Calculated properties

Formula & Symmetry & System & Theory & Remark & E_surf [J/m^2] \\
\hline
Cu2ZnSnTe2Se2 & P1 & (112) surface & DFT (r2SCAN) & may be polar & 0.4 \\
Ti2GaN & P63/mmc & (20-21) surface & DFT (r2SCAN) & - & 1.9 \\